Simulation summary

Q: What does GGA-PBEsol give for ZrSi2N4 (R3m) (+3.6% biaxial strain in the (0001) plane, other dimensions held)?
A: The average nearest-neighbor distance is 1.885 angstrom and the maximum distance from N to its first-shell neighbors is 2.230 angstrom.

Q: What does GGA-PBE give for Ba2 O6 Sn1 Ti1 (No. 123) ((110) plane strained biaxially by +1%, remaining dimensions unchanged)?
A: The average nearest-neighbor distance is 2.206 angstrom, the shortest O–X distance (X in the first shell) is 1.985 angstrom and the maximum distance from O to its first-shell neighbors is 2.154 angstrom.